At the r²SCAN, with faces that a learned potential relaxed and DFT didn't level, Sc<sub>27</sub>GeN<sub>24</sub> in P4mm, no. 99 shows a 5 nm particle formation energy from slabs optimized with a machine learning potential rather than DFT of -1.877 eV atom⁻¹. According to r²SCAN, Pd<sub>13</sub>Be<sub>11</sub>Ga<sub>2</sub> in P4/mmm, no. 123 has a ΔH<sub>f</sub> of -0.6 eV atom⁻¹. At the r²SCAN level, Ba<sub>3</sub>Sc<sub>2</sub>O<sub>6</sub> in I4/mmm, no. 139 shows a net magnetic moment μ of 0.0 μ_B/atom. According to r²SCAN, a (150) slab of V<sub>2</sub>WC<sub>3</sub> in Immm, no. 71 has a work function φ of 4.2 eV.